First-principles data

Calculations on Ge₈Hf₉Ni₅ (Immm) with PBE yield an energy of formation of -0.67 eV/atom.
With PBE+U, we obtain for Eu2Zn15Ge2 (R-3m) an energy of formation of -0.17 eV/atom.